DFT results

Hf1 Ni4 Zr1 (space group F-43m, #216) by HSE06 hybrid DFT → average DOS within approximately ±0.2 eV of the Fermi level 0.438 states/eV per atom
Al4 Co1 (space group I4/mmm, #139) by r2SCAN meta-GGA → average DOS within approximately ±0.2 eV of the Fermi level 0.386 states/eV per atom, free-carrier plasma energy averaged over all directions 6.541 eV, Drude ħω_p (ab-plane component) 6.871 eV, ħω_p,c 5.825 eV, (ρλ)_avg over directions 9.770 10⁻¹⁶ Ω m², resistivity–mean free path product in the basal plane 9.080 10⁻¹⁶ Ω m²
Cu2AgZn (space group Pm) by DFT (PBEsol) → average DOS within approximately ±0.2 eV of the Fermi level 0.259 states/eV per atom, G_VRH 41.75 GPa, polycrystalline Young's modulus (Hill) 113.7 GPa, free-carrier plasma energy averaged over all directions 7.821 eV, (ρλ)_avg over directions 9.213 10⁻¹⁶ Ω m², ν_VRH 0.362
Ag1 Pd1 Sc1 (space group I4mm, #107) by DFT-LDA → average DOS within approximately ±0.2 eV of the Fermi level 0.596 states/eV per atom, ⟨vF⟩ 4.224 10⁵ m/s
Ag1 Ca1 Pd2 Pt2 (space group Imm2, #44) by vdW-DF-cx+U → average DOS within approximately ±0.2 eV of the Fermi level 0.594 states/eV per atom
SnCuS2 (space group Pmna) by r2SCAN meta-GGA → average DOS within approximately ±0.2 eV of the Fermi level 0.454 states/eV per atom
N3 Ti2 Y1 (space group I4/mmm, #139), external pressure of 6 GPa by rMS-RPBEl → average DOS within approximately ±0.2 eV of the Fermi level 0.386 states/eV per atom
Au1 Cu1 Pd2 (space group P4/mmm, #123) by DFT-LDA → average DOS within approximately ±0.2 eV of the Fermi level 0.741 states/eV per atom, ⟨vF⟩ 4.212 10⁵ m/s
Ge2 Pd3 Pt3 Si1 (space group P-6, #174) by rev-vdW-DF2 → average DOS within approximately ±0.2 eV of the Fermi level 0.201 states/eV per atom
HfRuIrIn (space group F-43m) by r2SCAN+rVV10 → average DOS within approximately ±0.2 eV of the Fermi level 0.108 states/eV per atom
Ca1 Cu1 La1 Ni1 (space group Amm2, #38), -4.5% [001] uniaxial strain by HSEsol → average DOS within approximately ±0.2 eV of the Fermi level 0.562 states/eV per atom, ⟨vF⟩ 4.197 10⁵ m/s, strain energy per atom 5.090 meV per atom, σ_uniaxial (tensile > 0) -1.764 GPa
GaAlO2 (space group R-3m), -2.4% uniaxial strain along [1-100] by mBEEF → average DOS within approximately ±0.2 eV of the Fermi level 0.021 states/eV per atom, strain energy per atom 5.879 meV per atom, σ_uniaxial (tensile > 0) -8.498 GPa
Ag3 Mo1 (space group Pmmm, #47) by DFT-LDA → average DOS within approximately ±0.2 eV of the Fermi level 0.737 states/eV per atom
NiAuAl2 (space group R3m) by DFT-LDA → average DOS within approximately ±0.2 eV of the Fermi level 0.482 states/eV per atom, ⟨vF⟩ 5.326 10⁵ m/s
Ga1 Y2 Zn1 (space group Amm2, #38) by HSE12 → average DOS within approximately ±0.2 eV of the Fermi level 0.474 states/eV per atom, ⟨vF⟩ 4.390 10⁵ m/s
Ga3 Ir1 La1 (space group I4mm, #107) by DFT-LDA → average DOS within approximately ±0.2 eV of the Fermi level 0.561 states/eV per atom